CS₂ [No. 64] | r2SCAN+D3(BJ) | lowest optical phonon at the zone centre (negative if imaginary) 38.65 cm⁻¹
C₁₀H₄Cl₅NO₂S [No. 2], -2% uniaxial strain along [001] | r2SCAN+D3(BJ) | lowest optical phonon at the zone centre (negative if imaginary) 32.95 cm⁻¹
K2ZnCl2Br2 [I4/mmm] | PET-OMat-S (machine-learned potential) | lowest optical phonon at the zone centre (negative if imaginary) 42.64 cm⁻¹
NpP [No. 187] | DFT-PBEsol | lowest optical phonon at the zone centre (negative if imaginary) 227.5 cm⁻¹
Ti3TaZn2C2 [P3m1] | DFT-PBEsol | lowest optical phonon at the zone centre (negative if imaginary) 62.55 cm⁻¹
KGdSeS [No. 10] | DFT-PBEsol | lowest optical phonon at the zone centre (negative if imaginary) 64.93 cm⁻¹
Cu6GaSb [Pmm2] | DFT-PBEsol | lowest optical phonon at the zone centre (negative if imaginary) 85.35 cm⁻¹
V2Pt3Zn [P4/mmm] | PET-OMat-S (machine-learned potential) | lowest optical phonon at the zone centre (negative if imaginary) 62.26 cm⁻¹